Computed values

- reduced-density amorphous InGaZnO4 (ρ = 4.75 g cm⁻³), O atom (bonded to 1 In, 1 Ga and 1 Zn; 3.28 Å from the defect) at interstitial H (charge +1; as a hydroxyl; nearest metals In at 2.8 Å, In at 2.8 Å, Ga at 2.8 Å, In at 2.9 Å and Ga at 2.9 Å): DFT (r2SCAN) (remark: not checked against measurements; a learned potential made the glass; without the cell's charged background, about 0.2 eV higher per unit of positive charge; with the core hole its sign may differ) initial-state O 1s core-level binding energy shift relative to the O average in the defect-free film 0.18 eV, initial-state chemical shift of the O 1s XPS binding energy from the same atom's defect-free value 0.10 eV